DFT results

* Si2GeSn (Pmm2), +1.5% biaxial strain in the (001) plane: PET-OMAD-S (machine-learned potential) min. optical phonon freq. at Γ (imag. as negative) 73.09 cm⁻¹
* AlRu4Ti5 (P4/mmm, #123): PBEsol min. optical phonon freq. at Γ (imag. as negative) 73.28 cm⁻¹
* Ru2Si3Zr (I4/mmm, #139): MACE-MPA-0 (machine-learned potential) min. optical phonon freq. at Γ (imag. as negative) 41.12 cm⁻¹
* C10H4Br4N2 (Cc, #9), at 6 gigapascals: HSE06+D3(BJ) min. optical phonon freq. at Γ (imag. as negative) 51.90 cm⁻¹
* Co4Ni4Pt (I4/mmm, #139): SevenNet-l3i5 (machine-learned potential) min. optical phonon freq. at Γ (imag. as negative) 132.9 cm⁻¹
* Al5CdIr6 (Cmmm, #65): PET-MAD-S 1.6 (machine-learned potential) min. optical phonon freq. at Γ (imag. as negative) 84.90 cm⁻¹
* CaO6Sr5 (C2/m, #12): MACE-MPA-0 (machine-learned potential) min. optical phonon freq. at Γ (imag. as negative) 105.2 cm⁻¹
* C14H14N4O6 (P-1, #2), under uniaxial strain of -1.5% in the [100] direction: rVV10 min. optical phonon freq. at Γ (imag. as negative) 39.72 cm⁻¹
* Ag5CuLa4 (Amm2, #38): PBEsol min. optical phonon freq. at Γ (imag. as negative) 29.70 cm⁻¹
* TiSiO4 (P21): SevenNet-0 (machine-learned potential) min. optical phonon freq. at Γ (imag. as negative) 34.76 cm⁻¹
* Ni3PdPt2 (P3m1, #156): PBEsol min. optical phonon freq. at Γ (imag. as negative) 49.23 cm⁻¹
* O6ScSr2Ta (P4/mmm, #123), at the lattice parameters of Ba2ScTaO6: PBEsol min. optical phonon freq. at Γ (imag. as negative) -101.9 cm⁻¹, one-third of the trace of the high-frequency dielectric tensor 4.868, n∞ (orientational average) 2.206
* GeSn2S4Se2 (C2/m): PET-MAD-S 1.6+D3(BJ) (machine-learned potential) min. optical phonon freq. at Γ (imag. as negative) 57.87 cm⁻¹
* Mn3NbTi2 (P4/mmm, #123): PET-OMat-S (machine-learned potential) min. optical phonon freq. at Γ (imag. as negative) 96.18 cm⁻¹
* AgCu3 (P63/mmc, #194): MACE-MPA-0 (machine-learned potential) min. optical phonon freq. at Γ (imag. as negative) 67.46 cm⁻¹
* BiC2Pb3Y8 (Amm2, #38): PET-OMat-S (machine-learned potential) min. optical phonon freq. at Γ (imag. as negative) 62.03 cm⁻¹
* Ca2CdO3 (Immm, #71): MACE-MPA-0 (machine-learned potential) min. optical phonon freq. at Γ (imag. as negative) 114.6 cm⁻¹
* Br6KMn (R-3, #148): PET-OMat-S (machine-learned potential) min. optical phonon freq. at Γ (imag. as negative) 16.93 cm⁻¹
* La3NiRh2Sn3 (P-62m, #189): MACE-MPA-0 (machine-learned potential) min. optical phonon freq. at Γ (imag. as negative) 72.94 cm⁻¹
* Cs2Ca2AsSb (P4mm): r2SCAN min. optical phonon freq. at Γ (imag. as negative) 38.58 cm⁻¹
* Co2FeNi2 (R3m, #160): MACE-MPA-0 (machine-learned potential) min. optical phonon freq. at Γ (imag. as negative) 80.54 cm⁻¹
* C7H3F2N (P21/m), at 1 GPa: r²SCAN+D3(BJ) min. optical phonon freq. at Γ (imag. as negative) 47.42 cm⁻¹
* C6H16ClN (P31c, #159), at 0.5 gigapascals: CHGNet 0.3.0+D3(BJ) (machine-learned potential) min. optical phonon freq. at Γ (imag. as negative) -63.44 cm⁻¹
* B2NP (Pmn21, #31): PET-OMAD-S (machine-learned potential) min. optical phonon freq. at Γ (imag. as negative) 230.9 cm⁻¹